Computed values

With r2SCAN, we obtain for the point defect Mn_Ru in YRu2Ga2B (P4/mmm) (sublattice concentration 1/8) a substitution energy of 1.17 eV.
With PBEsol, we obtain for MgRuGa (I4mm) a volume of 15.2 Å³ per atom.
With r²SCAN+rVV10, we obtain for the point defect Fe_Rh in Ru5Rh2Al7 (P2/m) (sublattice concentration 1/4) (remark: doubtful: it includes the strain energy of another functional's geometry) a substitution energy of 1.55 eV.
With r2SCAN, we obtain for the point defect V_Sc[0] in Sc2ZrCoCu2Al3 (Amm2) (36-atom host supercell) a mean outward shift of the defect site's first shell of neighbours of -0.009 Å and a largest shift of a host atom of 0.083 Å.
With HSE06, we obtain for Ga3AlN3P (P3m1) a density of states within about 0.4 eV of the Fermi level of 0.030 states/eV per atom.
Calculations on the (10-11) facet of Nb2Mo3 (R-3m) (11.2 Å slab) with r2SCAN yield a work function of 3.36 eV.
Calculations on the point defect Zr_Hf[0] in ordered Hf0.5Zr1.5N (P-3m1) (36-atom host supercell) with PBEsol yield a density of states within about 0.4 eV of the Fermi level of 0.757 states/eV per atom.
With r2SCAN, we obtain for the (11-20) surface of Ru2CoNi3 (P3m1) (6.5 Å film) a density of states within about 0.2 eV of the Fermi level of 1.033 states/eV per atom, a spin polarisation near the Fermi level of -39.80 % and a largest spin moment on one atom of 2.085 μB.
With r2SCAN, we obtain for the (100) facet of Li2SrSnSe4 (I-42m) (7.0 Å slab) an electron affinity of 3.94 eV.
Calculations on Ca4FeMnNiC5 (Cm) with PBEsol yield a density of states within about 0.4 eV of the Fermi level of 0.478 states/eV per atom, a spin polarisation near the Fermi level of -39.11 %, a shear modulus (Hill average) of 37.01 GPa, a Young's modulus (Hill average) of 96.93 GPa, a highest zone-centre vibration of the computed cell of 1659 cm⁻¹ and a largest spin moment on one atom of 1.909 μB.
Calculations on the point defect V_In[0] (site 1 of 2) in ordered In0.75Ga0.25P (P-4m2) (32 atoms per supercell, pure elements as reference) with r2SCAN yield a formation energy of 4.73 eV.
With PBEsol, we obtain for the point defect Vac_Li[0] (next to 5 Li, 4 N and 1 V) in α-lithium nitridovanadate (48 atoms per supercell, pure elements as reference) (remark: doubtful) a formation energy of 2.69 eV.
With r2SCAN, we obtain for the point defect Hg_Cd (next to 2 Se and 2 Te) in MgCd2SeTe2 (Imm2) (sublattice concentration 1/10) a substitution energy of 0.89 eV.
Calculations on the (11-20) surface of La6Co2Pd (P-31m) (3.5 Å film) with HSE06 (remark: doubtful) yield a density of states within about 0.2 eV of the Fermi level of 0.945 states/eV per atom.
With SG4, we obtain for the (001) facet of TlCdBr3 (Pnma) (15.2 Å slab) an electron affinity of 3.30 eV.
With HISS, we obtain for the (100) surface of AuSnAs (C2) (10.0 Å film) a calculated band gap of 0.00 eV.
With PBEsol, we obtain for a thin film exposing the (11-20) face of HgSnBi2 (t_film ≈ 9 Å, surface ∥ parent {110}_cubic, outermost Hg → Cd) a mean distance to the nearest neighbour of 3.025 Å, a height between the outermost atoms of 7.065 Å and a distance from a replaced site to the nearest atom of the rest of the film of 3.021 Å.
Calculations on SrSn2Ge2 (P-3m1) with PBEsol yield a formation energy of -0.30 eV per atom.
With HISS, we obtain for the (010) facet of HfAu5 (Cmmm) (12.0 Å slab) a work function of 5.05 eV.
Calculations on Sr3HfFeRuO9 (P3m1) with r2SCAN (remark: doubtful) yield a density of states within about 0.4 eV of the Fermi level of 0.307 states/eV per atom, a spin polarisation near the Fermi level of -17.71 % and a largest spin moment on one atom of 2.180 μB.
With PBEsol, we obtain for the point defect Ge_Si in YRe4Si2 (P4_2/mnm) (sublattice concentration 1/8) a density of states within about 0.4 eV of the Fermi level of 0.487 states/eV per atom.
With PBEsol, we obtain for the (110) facet of Ba4P2O (Cmce) (6.5 Å slab) a surface energy of 0.48 J/m².
With PBEsol, we obtain for the point defect V_Zn[0] (next to 3 S and 1 Te) in Zn3S2Te (Imm2) (30-atom host supercell) a calculated widest gap near the Fermi level of 1.371 eV and a calculated gap between filled and empty levels of 0.000 eV.
Calculations on the point defect Hf_Ni[0] in Hf4NiSi (P4/mcc) (24-atom host supercell) with r2SCAN yield a density of states within about 0.4 eV of the Fermi level of 0.864 states/eV per atom.
Calculations on ordered PbS0.8Te0.2 (Immm) with PBEsol yield a calculated smallest direct gap of 0.211 eV.
Calculations on MnFe2Al3 (P4/mmm) with r2SCAN (remark: doubtful: it relaxed to a cell whose proportions differ from the given one's by over 8%; without LO-TO splitting) yield a highest zone-center phonon of 365 cm⁻¹.
Calculations on the point defect Re_Cd in cubic cadmium telluride (F-43m) (sublattice concentration 1/16) with PBEsol (remark: doubtful) yield a net spin moment of the cell of 0.750 μB and a largest spin moment on one atom of 0.360 μB.
With r2SCAN, we obtain for Zr4Ag3Pd5Sn4 (P-43m) a density of 9.524 g/cm³, a mean distance to the nearest neighbour of 2.865 Å, a lattice constant a of 6.661 Å, a mean distance from Pd to its 8 nearest neighbours of 2.878 Å and a mean distance from Ag to its 8 nearest neighbours of 2.896 Å.
When WTe2 (1T', 6-layer polytype) is measured, the band gap is 0.06 eV (quantum spin Hall monolayer on bilayer graphene/6H-SiC, ARPES). Calculations on a sheet of 1T'-WTe2 (P21/m) (4 layers) with rev-vdW-DF2 yield a calculated band gap of 0.00 eV.
Calculations on the point defect Te_I in TlBr2I (P6_3/mmc) (sublattice concentration 1/8) with LDA yield a net spin moment of the cell of 1 μB and a largest spin moment on one atom of 0.458 μB.
With mTASK, we obtain for PdTl2Cl6 (Fm-3m) (remark: doubtful) a hole mass (harmonic mean over directions) of 2.522 m_e.
With PBEsol, we obtain for the (11-20) facet of CsAcS2 (R-3m) (6.6 Å slab) an electron affinity of 2.02 eV.